First-principles data

[HSE06] AlB2-type molybdenum diboride, Gd_Mo defect, 1 in 8: substitution energy E_sub = -0.92 eV
[r²SCAN] VZn3Ga3 (R-3m, No. 166), Li_Zn defect, 1 in 12: substitution energy E_sub = -0.18 eV
[PBEsol] CaCu2O4 (Pmna, No. 53), Zn_Cu defect, 1 in 8 (remark: doubtful: two programs disagree under PBEsol): substitution energy E_sub = -0.32 eV
[HSE06] Ni2B (I4/mcm), Sc substituting for Ni, 1 in 16 (remark: doubtful: it includes the strain energy of another functional's geometry): substitution energy E_sub = -0.80 eV